Within r2SCAN+rVV10 shifted to the HSE06 gap, Na₃Nd₂SmTe₆ (C2/m) (remark: 4f levels left out) is found to have a theoretical excess of the optical onset over the energy gap of 0.98 eV, a threshold energy for direct absorption of 10 per micrometer of 2.75 eV, a direct optical absorption coefficient α at λ = 589 nm of 0.00 per μm and an ideal solar cell efficiency η (thickness L = 0.5 μm, direct absorption) of 5.4 %.

thallium indium sulfide (TlInS₂) (R3̄m) was studied in r2SCAN shifted to the HSE06 gap, where its theoretical excess of the optical onset over the energy gap equals 0.75 eV, its threshold energy for direct absorption of 10 per micrometer equals 2.71 eV, its direct optical absorption coefficient α at λ = 589 nm equals 1.1 per μm and its ideal solar cell efficiency η (thickness L = 0.5 μm, direct absorption) equals 12.2 %.

Within r2SCAN+rVV10 shifted to the HSE06 gap, Rb₂Pb₂Te₂S (C2/m) is found to have a theoretical excess of the optical onset over the energy gap of 0.14 eV, a threshold energy for direct absorption of 10 per micrometer of 2.07 eV, a direct optical absorption coefficient α at λ = 589 nm of 15 per μm and an ideal solar cell efficiency η (thickness L = 0.5 μm, direct absorption) of 26.7 %.

BaIrSbO₆ (P312) was studied in r2SCAN shifted to the HSE06 gap, where its theoretical excess of the optical onset over the energy gap equals 0.12 eV, its threshold energy for direct absorption of 10 per micrometer equals 1.77 eV and its ideal solar cell efficiency η (thickness L = 0.5 μm, direct absorption) equals 23.0 %.